{"compound": "Cs2CrClBr5", "space_group": "I4mm", "system": "+2.4% biaxial strain in the (001) plane", "method": "PET-OMat-S (machine-learned potential)", "volume per atom [Å^3/atom]": 36}
{"compound": "lutetium iridium chromium oxide Lu2IrCrO8", "space_group": "Cmmm", "method": "PET-OMat-S (machine-learned potential)", "K_0 [GPa]": 151}
{"compound": "MgTiHgGa", "space_group": "Pmmm", "method": "HSE12", "calculated VBM–CBM gap [eV]": 0.0}
{"compound": "Sn2Hg2SeTe3", "space_group": "I4/mmm", "method": "DFT-PBEsol", "average DOS within approximately ±0.2 eV of the Fermi level [states/eV per atom]": 0.346}
{"compound": "Mg2AgAu3Zn10", "space_group": "Cm", "method": "DFT-PBEsol", "ΔE_f [eV atom⁻¹]": -0.2}
{"compound": "C4H6O2Te2", "space_group": "P-1", "method": "r2SCAN+D3(BJ)", "volume per atom [Å^3/atom]": 13}
{"compound": "Fe3Au8", "space_group": "C2/m", "method": "DFT-r2SCAN", "ΔE_f [eV atom⁻¹]": 0.1}
{"compound": "Ba3SiS4O", "space_group": "R3m", "method": "DFT-HSE06", "calculated VBM–CBM gap [eV]": 3.9}